{"compound": "O vacancy with two H inside, in amorphous InGaO (cation ratio In:Ga = 1:5)", "system": "Fermi level at the conduction band minimum (CBM), statistics over 8 possible electron trap sites", "method": "HISS", "remark": "a learned potential made the glass; not checked against measurements", "percentage of sites favoring the 0 charge state energetically [%]": 100}
{"compound": "oxygen vacancy in amorphous In–Ga–Zn–O (In:Ga:Zn = 1:3:2)", "system": "Fermi level at the conduction band minimum (CBM), statistics over 32 possible electron trap sites", "method": "HSE06", "remark": "a learned potential made the glass; not checked against measurements", "percentage of sites favoring the 0 charge state energetically [%]": 88, "percentage of sites favoring the +2 charge state energetically [%]": 12}
{"compound": "two H sitting in one O vacancy of amorphous Ga2O3", "system": "Fermi level at the conduction band minimum (CBM), statistics over 8 possible electron trap sites", "method": "HSE06 (relaxed in HSE06)", "remark": "a learned potential made the glass; not checked against measurements", "percentage of sites favoring the 0 charge state energetically [%]": 100}
{"compound": "O vacancy occupied by two H in amorphous In-Ga-Zn oxide with In:Ga:Zn = 1:3:6", "system": "Fermi level at the conduction band minimum (CBM), statistics over 8 possible electron trap sites", "method": "HISS", "remark": "a learned potential made the glass; not checked against measurements", "percentage of sites favoring the 0 charge state energetically [%]": 88, "percentage of sites favoring the +2 charge state energetically [%]": 12}
{"compound": "an O vacancy in amorphous In-Ga-Zn oxide (In:Ga:Zn = 5:1:6)", "system": "27 sampled sites that can trap electrons, Fermi level at the conduction band minimum", "method": "DD-PBE0", "remark": "a learned potential made the glass; not checked against measurements", "percentage of sites favoring the 0 charge state energetically [%]": 70, "percentage of sites favoring the +2 charge state energetically [%]": 30}
{"compound": "oxygen vacancy in amorphous Ga–Zn–O (Ga:Zn = 2:1)", "system": "Fermi level at the conduction band minimum (CBM), statistics over 32 possible electron trap sites", "method": "r2SCAN", "remark": "a learned potential made the glass; not checked against measurements", "percentage of sites favoring the 0 charge state energetically [%]": 75, "percentage of sites favoring the +2 charge state energetically [%]": 25}
{"compound": "oxygen vacancy in amorphous In–Zn–O (In:Zn = 1:2)", "system": "Fermi level at the conduction band minimum (CBM), statistics over 26 possible electron trap sites", "method": "HISS", "remark": "a learned potential made the glass; not checked against measurements", "percentage of sites favoring the 0 charge state energetically [%]": 58, "percentage of sites favoring the +2 charge state energetically [%]": 42}
{"compound": "oxygen vacancy in amorphous Ga–Zn–O (Ga:Zn = 1:5)", "system": "Fermi level at the conduction band minimum (CBM), statistics over 28 possible electron trap sites", "method": "DD-PBE0", "remark": "a learned potential made the glass; not checked against measurements", "percentage of sites favoring the 0 charge state energetically [%]": 100}
{"compound": "oxygen vacancy in amorphous In–Ga–Zn–O (In:Ga:Zn = 1:4:1)", "system": "Fermi level at the conduction band minimum (CBM), statistics over 32 possible electron trap sites", "method": "DD-PBE0", "remark": "a learned potential made the glass; not checked against measurements", "percentage of sites favoring the 0 charge state energetically [%]": 100}
{"compound": "an O vacancy holding two H in amorphous In-Ga oxide (In:Ga = 1:1)", "system": "8 sampled sites that can trap electrons, Fermi level at the conduction band minimum", "method": "HISS", "remark": "a learned potential made the glass; not checked against measurements", "percentage of sites favoring the 0 charge state energetically [%]": 62, "percentage of sites favoring the +2 charge state energetically [%]": 38}
{"compound": "an O vacancy in amorphous In-Ga-Zn oxide (In:Ga:Zn = 2:1:2)", "system": "27 sampled sites that can trap electrons, Fermi level at the conduction band minimum", "method": "DD-PBE0", "remark": "a learned potential made the glass; not checked against measurements", "percentage of sites favoring the 0 charge state energetically [%]": 52, "percentage of sites favoring the +2 charge state energetically [%]": 48}
{"compound": "an O vacancy in amorphous InGaZnO4 of low density (5.24 g/cm³)", "system": "32 sampled sites that can trap electrons, Fermi level at the conduction band minimum", "method": "HISS", "remark": "a learned potential made the glass; not checked against measurements", "percentage of sites favoring the 0 charge state energetically [%]": 94, "percentage of sites favoring the +2 charge state energetically [%]": 6}
{"compound": "an O vacancy in amorphous In-Ga-Zn oxide (In:Ga:Zn = 1:1:4)", "system": "24 sampled sites that can trap electrons, Fermi level at the conduction band minimum", "method": "HSE06 (relaxed in HSE06)", "remark": "a learned potential made the glass; not checked against measurements", "percentage of sites favoring the 0 charge state energetically [%]": 54, "percentage of sites favoring the +2 charge state energetically [%]": 46}